First-principles data

Compound; Space group; Case; Theory; Remark; Result
tetragonal copper dialuminide; I4/mcm, tetragonal; substitutional-interstitial Si-O pair (Si on the Cu site), θ-type cell of 96 sites, r = 5.62 Å, zero common host neighbours, 4 Al around O; DFT-r2SCAN; "not checked against measurements; the lone Si has another site of nearly the same energy"; E_bind (> 0 attractive, < 0 repulsive) -0.029 eV
pristine Rh(111) surface; -; "reaction NMe2* → NMe* + CH3* (ligand's decomposition on a metal; following HNMe2 → NMe2* + H), surface cell area 0.99 nm²"; transition-state theory on r2SCAN+rVV10; "not checked against measurements; r2SCAN+rVV10's magnetism here may be an artefact"; "log10 of the rate constant in s⁻¹ at 100 °C -7.7; log10 of the rate constant in s⁻¹ at 200 °C -3.2; log10 of the rate constant in s⁻¹ at 300 °C -0.3; log10 of the rate constant in s⁻¹ at 400 °C 1.7"
the gas-phase reaction MoO2Br2 + Si(NH2)3 → MoOBr2 + Si(O)(NH2)3; -; "second reactant: a molecular model of a K centre, which is a threefold Si with an unpaired electron; surface modeled: silicon nitride"; PW6B95-D3(BJ)//ωB97X-D3(BJ); "not checked against measurements; the pair has a much lower bound form, so the molecule may stay on the site instead"; ΔH_rxn at 298 K 70.2 kJ/mol
cubic zinc telluride; F-43m, cubic; pure shear stress on the (111) plane in the [-1-12] direction; HSE06 on r2SCAN geometries; the same calculation in r2SCAN missed its lab check; estimated ideal shear strength (ISS) at the peak strain from r2SCAN 6.45 GPa